We ran rev-vdW-DF2 on r2SCAN+rVV10 geometries on one HCl molecule in organosilicate glass (SiCOH) with one methyl group to each Si (modelled as Si22C22O33H66) (at one cell's bottleneck, centred 1.66 Å from the nearest atom of the undisturbed glass, closest contact H to H 1.85 Å) (remark: not checked against measurements; the glass is a bond-switching model; a lower path may be missing) and found that its activation energy of permeability (peak of the lowest-barrier path across the glass, gas-phase reference) is 0.13 eV and its migration energy Em (deepest site to the peak of the lowest-barrier path across the glass) is 0.59 eV.
When the band of the antisymmetric stretch of H bonded to two Si (one mode per cell) at the reacting site after the step SiH2Cl* → SiH* + HCl(g) (at two bonded surface atoms (Si-SiH2Cl and Si-H)) on otherwise H-terminated Si(110) (simulation cell of 1.3 nm²) is calculated with r2SCAN+rVV10 (remark: not checked against measurements; this method's intensities are noisy on Si and Ge, and weak ones by twofold or more; the product may have lower forms), the IIR per cell (E ⊥ surface) is 58 km/mol.
We ran r2SCAN-D4//PBE0-D3(BJ) on the gas-phase reaction Si(CH3)3(OCH(CH2N(CH3)2)(CH3)) → CH3CHCHN(CH3)CH3 + Si(CH3)3(OH) (remark: the same calculation in ωB97M-V missed its lab check on main-group barriers) and found that its activation enthalpy of an individual reaction step at 298 K is 237.5 kJ mol⁻¹.
We ran transition-state theory on r2SCAN+rVV10 on the reaction HfCl4 → HfCl3* + Cl* at a full inhibitor layer of butanethiol (bound by BuSH → C4H9S* + ½ H2; 6.1 per nm²) on clean Co(0001) surface (supercell area 1.47 nm², p_gas = 10 Pa) (remark: not checked against measurements; an inhibitor lifts off the surface, over an unknown barrier; from a constrained structure, not a true saddle; includes a rearrangement of the surface; the final products' energy is unknown; with estimated vibrations) and found that its lg(r_net / s⁻¹) per site, competing pathways excluded, T = 150 °C is -24.3, its lg(r_net / s⁻¹) per site, competing pathways excluded, T = 250 °C is -19.8 and its lg(r_net / s⁻¹) per site, competing pathways excluded, T = 350 °C is -16.7.
We ran optB88-vdW//r2SCAN+rVV10 on tetrakis(dimethylamido)hafnium adsorbed on a full inhibitor layer of butylphosphonic acid (bound by BuPO3H2 + OH* → PC4H10O3* + H2O; 0.7 per nm²) on methylated amorphous SiO2 (a model of SiOCH), with 2.8 Si-CH3 and 1.4 OH per nm² (1.45 nm² cell) (remark: not checked against measurements; one patch of a glass that a learned potential made; the slab may have a lower form) and found that its adsorption energy for molecular (undissociated) adsorption, negative if favorable is -1.06 eV.
We ran scalar-relativistic r2SCAN on a free pair of neutral fluorine and scandium atoms (lowest-energy electronic solution found, head-on encounter, energy as ECM) (remark: not checked against measurements) and found that its distance of closest approach r0 at E = 1000 eV is 0.376 Å and its distance of closest approach r0 at E = 3000 eV is 0.2308 Å.
When an isolated pair of neutral La and Pt atoms (lowest electronic state found, head-on collision, by centre-of-mass energy) is calculated with scalar-relativistic r2SCAN (remark: not checked against measurements), the distance of closest approach r0 at E = 300 eV is 1.019 Å, the distance of closest approach r0 at E = 1000 eV is 0.773 Å and the distance of closest approach r0 at E = 3000 eV is 0.572 Å.
We ran CCSD(T)//PBE0-D3(BJ) on the gas-phase reaction GeF3Cl → GeF2Cl + F and found that its bond dissociation enthalpy (BDE) at 298 K is 520.4 kJ mol⁻¹.
When an intermediate of the gas-phase reaction MoO2Br2 + SiH3OSiOSiH3 → MoO2(SiBr(OSiH3)2)Br (singlet, with both the old and the new bonds; second reactant: a molecular model of a twofold Si, which is a silylene; surface modeled: silica) is calculated with r2SCAN-D4//ωB97X-D3(BJ) (remark: not checked against measurements), the relative enthalpy at 298 K (vs. separated reactants) is -115.1 kJ mol⁻¹.
When Hf dopant on the Zr site at the 180° (100) domain wall in orthorhombic Pca2_1 ZrO2 (with the tetragonal pattern reversed and the polar layers in register, charge 0, defect at (0, 0, 0) of the non-polar parent's cell, one defect per 51 Å² of wall, wall moving with oxygen crossing the cation plane) is calculated with LDA on r2SCAN+rVV10 geometries (remark: not checked against measurements), the activation energy of the single wall step that crosses the defect, taken in the easier direction is 0.119 eV, the Ea for the wall step through the defect, harder direction is 0.136 eV, the overall energy barrier for the domain wall to pass the defect, easier direction is 0.147 eV, the largest overall uphill energy for the domain wall to get past the defect, harder of the two directions is 0.149 eV and the domain-wall motion barrier without the defect, for the same wall area is 0.103 eV.
When an ordered monolayer of the carboxylic acid C13H23F3O2 (R-COOH → RCOO* + ½ H2, R = 12,12,12-trifluorododecyl) on bare Ru(0001) surface (molecular coverage 3.97 nm⁻², 1 per periodic cell) is calculated with optB88-vdW on rev-vdW-DF2 geometries (remark: not checked against measurements; noisy by about 0.05 eV), the bare-substrate work function is 5.32 eV.
We ran GGA-PBEsol on aluminum(III) oxide (Al2O3) in No. 167 (corundum-type, under uniaxial compressive stress along [2-1-10]) and found that its σ_true (compression positive) at compressive strain ε = 0.8% is 3.19 GPa, its σ_true (compression positive) at compressive strain ε = 2% is 8.03 GPa, its σ_true (compression positive) at compressive strain ε = 4% is 16.1 GPa, its σ_true (compression positive) at compressive strain ε = 6% is 23.9 GPa, its σ_true (compression positive) at compressive strain ε = 8% is 31.3 GPa and its σ_true (compression positive) at compressive strain ε = 10% is 37.8 GPa.
We ran r2SCAN molecular dynamics on one impact of a neutral 25 eV He atom on clean W(100) surface (incident along the normal, on a line that passes 1.36 Å from W at the top and 1.23 Å from W 1.5 Å below the top, slab at 0 K) (remark: the slab is thin for this impact; one trajectory, not a mean) and found that its kinetic energy of all atoms neither sputtered nor reflected at the end of the run (133 fs) is 1.76 eV, its end-of-run PE gain (after 133 fs) is 1.05 eV and its time-integrated power lost through damping to the surrounding solid at the end of the 133 fs trajectory is 0.49 eV.
When the gas-phase reaction Ge(NMe2)3(OiPr) → Ge(NMe2)3 + OiPr is calculated with a collision-limit estimate on PBE0-D3(BJ) (remark: not checked against measurements), the log10 of the upper-bound first-order rate constant (s⁻¹) in the high-pressure limit at 200 °C is -19.5, the log10 of the upper-bound first-order rate constant (s⁻¹) in the high-pressure limit at 300 °C is -12.5 and the log10 of the upper-bound first-order rate constant (s⁻¹) in the high-pressure limit at 400 °C is -7.7.
When an In atom (neighbours O at 2.06, 2.13, 2.16, 2.20, 2.30 and 2.32 Å; nearest metal Ga at 3.04 Å; 4.37 Å from the defect) at an O vacancy (charge +1; the missing O was bonded to 1 In and 2 Ga; nearest metals Ga at 1.7 Å, In at 2.1 Å, Ga at 2.4 Å, Ga at 2.7 Å and Ga at 3.5 Å) in amorphous In-Ga mixed oxide with a molar In-to-Ga ratio of 3:1 is calculated with HSE06 on r2SCAN geometries (remark: not checked against measurements; a learned potential made the glass; this method's Ga and In couplings were 30 to 70% too small in two measured radicals; the isotropic part lacks core polarization; this form is never the stable one in HSE06), the isotropic hyperfine constant A_iso of ¹¹⁵In is 72.4 MHz, the weakest principal hyperfine coupling to the indium-115 nucleus is 71.4 MHz, the middle eigenvalue of the In-115 hyperfine matrix (ordered by magnitude) is 71.8 MHz and the principal value of A(¹¹⁵In) with the largest magnitude is 73.9 MHz.
We ran PBEsol on r2SCAN+rVV10 geometries on an isolated slab with 6 metal-atom layers built from bulk P21/c HfO2 in the (-111) orientation (without adsorbed species) (remark: not checked against measurements) and found that its γ_surf (mean of both faces) is 1.2 J m-2, its energy with respect to the bulk monoclinic (P21/c) phase is 266.8 meV per cation and its absolute vacuum-level difference between the two surfaces is 0.00 eV.
When Ba3Pt4Al4 in No. 63 (r2SCAN-relaxed structure, b < a < c) is calculated with HSE06, the ballistic-limit conductance per cross-sectional area, current crossing the (111) plane is 0.255 ×10¹⁵ S/m².
When the aqueous cleavage of the Si-N bond of Si(NH2)3-NHSiH3 (a cluster model of silicon nitride) by acetic acid (associative pathway, 3 additional explicit waters, etchant concentration 1 mol/L) is calculated with ωB97M-V/C-PCM//B3LYP-D4 (remark: this method missed its lab check), the Gibbs free energy of the third intermediate (adduct) relative to the separated reactants at 25 °C is -1.5 kJ mol⁻¹, the ΔG(INT4) vs. separated reactants (adduct, 25 °C) is 49.1 kJ mol⁻¹, the free energy of intermediate 5 (adduct) at 25 °C with respect to the separated reactants is 26.2 kJ mol⁻¹, the Gibbs free energy of TS6 (Si-N bond cleavage) relative to the separated reactants at 25 °C is 36.0 kJ mol⁻¹ and the Gibbs free energy change from the separated reactants to the product complex at 25 °C is -37.9 kJ mol⁻¹.
We ran GGA-PBEsol on a surface Ni vacancy on Al/Ni-terminated NiAl(211) (CsCl structure) (unreconstructed surface) (remark: the same calculation in r2SCAN missed its lab check on pure metals' adatoms) and found that its Em (∥ [01-1]) is 1.65 eV and its E_f + Em, diffusion ∥ [01-1], stoichiometric, 300 °C is 1.82 eV.
When wurtzite GaN co-doped with Be (25% of cation sites) and Hf (25% of cation sites) (zero stress, one Ga24Be12Hf12N48 special quasirandom structure (SQS)) is calculated with r²SCAN (remark: the same calculation in r2SCAN+rVV10 missed its lab check), the ε∞ perpendicular to c is 5.82 and the ε∞ (E ∥ c) is 6.02.
When a free pair of neutral beryllium and lanthanum atoms (lowest state found, E(AB) − E(A) − E(B)) is calculated with scalar-relativistic CCSD(T) (remark: not checked against measurements), the V(r = 0.4 Å) is 906.3 eV, the V(r = 0.45 Å) is 675.1 eV, the V(r = 0.6 Å) is 299.6 eV, the V(r = 0.7 Å) is 183.8 eV, the V(r = 0.8 Å) is 118.9 eV and the V(r = 0.9 Å) is 80.02 eV.
We ran TASK on r2SCAN geometries on SiGe (F-43m) with N on 3.7% of the Ge sites (8.7×10²⁰ cm⁻³) (ordered alloy, periodic array of neutral dopants, at the undoped r2SCAN lattice, site symmetry 3m, no spin-orbit coupling) (remark: not checked against measurements; another form is close in energy, and other methods may prefer it) and found that its L-valley energy relative to the conduction band minimum in the undoped host is 0.541 eV.
We ran r2SCAN+rVV10 on the point defect Mn_{i} in h-boron nitride and found that its net atomic charge of Mn from Bader analysis, defect charge state +2 is 1.40 e, its net atomic charge of Mn from Bader analysis, defect charge state +1 is 1.00 e, its net atomic charge of Mn from Bader analysis, defect charge state 0 is 0.76 e and its net atomic charge of Mn from Bader analysis, defect charge state -1 is 0.52 e.
We ran r²SCAN on an O atom (neighbours Ga at 1.83 Å (which has 4 O), Zn at 1.94 Å (4 O), In at 2.14 Å (5 O); H at 2.25 Å; 2.25 Å from the defect) at interstitial H (charge 0; as H on metal; nearest metals Zn at 1.7 Å, Ga at 2.1 Å, Zn at 2.8 Å, Ga at 3.2 Å and In at 3.4 Å) in a-InGaZnO4 model prepared by cooling at 3 K/ps (remark: a learned potential made the glass; this form is never the stable one in HSE06) and found that its l = 0 component of the spin population in the atom's PAW augmentation sphere is 0.009 electrons and its atomic p spin population (PAW sphere) is 0.120 electrons.